r²SCAN gives Ca$_{2}$AsF (space group I-42d) an energy of formation of -2.2 eV per atom.

r²SCAN predicts that InNaTeSe (space group P6$_{3}$/mmc) has an energy of formation of -0.8 eV per atom.

r²SCAN gives Co$_{16}$Fe$_{9}$Si$_{7}$ (space group Fm-3m) an energy of formation of -0.4 eV per atom.

r²SCAN predicts that BaPd5Sb3 (space group Cmcm) (no spin) has an energy of formation of -0.7 eV per atom.

r²SCAN predicts that Rh$_{3}$CaGe$_{2}$ (space group Imma) has an energy of formation of -0.8 eV per atom.

r²SCAN predicts that PaScSr$_{2}$O$_{6}$ (space group I4/m) has an energy of formation of -3.6 eV per atom.

When TiP (hexagonal, P63/mmc) is measured, the formation enthalpy is -283 kJ/mol (298 K). r²SCAN predicts that TiP (space group P6$_{3}$/mmc) (nonmagnetic calculation) has an energy of formation of -1.3 eV per atom.

r²SCAN predicts that Ac$_{3}$EuO$_{4}$Se$_{2}$ (space group P3m1) has an energy of formation of -3.2 eV per atom.

r²SCAN gives Ir$_{2}$Hf (space group Pnma) an energy of formation of -0.9 eV per atom.

r²SCAN gives ScPtF$_{6}$ (space group P-1) an energy of formation of -2.7 eV per atom.

PBE gives CeB3C3 (space group Pm-3n) an energy of formation of -0.1 eV per atom.

r²SCAN gives Ta$_{2}$HfUC$_{4}$ (space group P6$_{3}$/mmc) an energy of formation of -0.8 eV per atom.

r2SCAN+D4 predicts that Au$_{2}$BiBr$_{5}$ (space group I4/m) has an energy of formation of -0.4 eV per atom.

r²SCAN predicts that Fe$_{4}$Na$_{6}$O$_{9}$ (space group C2) has an energy of formation of -1.7 eV per atom.

r2SCAN+rVV10 predicts that BeZnS$_{2}$ (space group R3m) has an energy of formation of -1.1 eV per atom.

r²SCAN gives LiYSF2 (space group P4mm) an energy of formation of -3.3 eV per atom.

r²SCAN predicts that FeLi$_{2}$O$_{3}$ (space group Cmc2$_{1}$) has an energy of formation of -1.8 eV per atom.

In experiments on Hg3Mg5 (P63/mcm), the formation enthalpy is -217 kJ/mol for Hg3Mg5 (298 K, Knudsen effusion mass spectrometry). r²SCAN predicts that Hg$_{3}$Mg$_{5}$ (space group P6$_{3}$/mcm) has an energy of formation of -0.2 eV per atom.

r2SCAN+rVV10 gives HfK$_{2}$F$_{6}$ (space group Cmcm) an energy of formation of -3.8 eV per atom.

r2SCAN+U predicts that MoAlO$_{4}$ (space group Cmmm) has an energy of formation of -2.6 eV per atom.

r²SCAN gives MnFe$_{2}$Sb (space group Fm-3m) an energy of formation of 0.2 eV per atom.

PBE predicts that WCuPN$_{4}$ (space group I-4) has an energy of formation of -0.1 eV per atom.

r2SCAN+rVV10 gives PbSn2BrF5 (space group Cm) an energy of formation of -2.2 eV per atom.

r²SCAN gives HoMgIn (space group P-62m) an energy of formation of -0.5 eV per atom.

r²SCAN predicts that Be$_{4}$Re$_{2}$C$_{3}$ (space group P6$_{3}$/mmc) has an energy of formation of 0.0 eV per atom.

PBE predicts that AlNaSiS$_{4}$ (space group I-4) has an energy of formation of -1.0 eV per atom.

HSE06 predicts that AlScAs$_{2}$ (space group I-42d) has an energy of formation of -0.8 eV per atom.

r²SCAN gives BePtCe (space group Pnma) an energy of formation of -0.8 eV per atom.

PBE predicts that Cs$_{12}$S$_{5}$F$_{2}$ (space group C2/m) has an energy of formation of -1.3 eV per atom.

r2SCAN+rVV10 gives Ta$_{2}$Cu$_{5}$S$_{8}$ (space group I-42m) an energy of formation of -0.7 eV per atom.

r2SCAN+U gives VPbKO$_{4}$ (space group P-3m1) (nonmagnetic calculation) an energy of formation of -2.1 eV per atom.

r²SCAN predicts that Li4B3N3Se2 (space group R32) has an energy of formation of -1.4 eV per atom.